Calculated properties

We ran r2SCAN on the (110) face of TiFeCoGa intermetallic in F-43m (thickness t = 4.1 Å) (remark: doubtful) and found that its magnetic moment is 0.4 μB per atom. We ran PBEsol on Cs4CdNi3F12 in R-3m and found that its theoretical largest eigenvalue gap in the neighborhood of the Fermi level is 1.150 eV and its theoretical energy separation between the highest filled and lowest empty states is 1.150 eV. We ran r2SCAN on HfZr3VN5 in I4mm (remark: not the ground state) and found that its cell parameter a is 3.204 Å and its c is 22.56 Å. When the (10-10) face of Ca₂MgAg₃ intermetallic in P-3m1 (thickness t = 8.7 Å) is calculated with r2SCAN, the E_surf is 0.8 J/m2.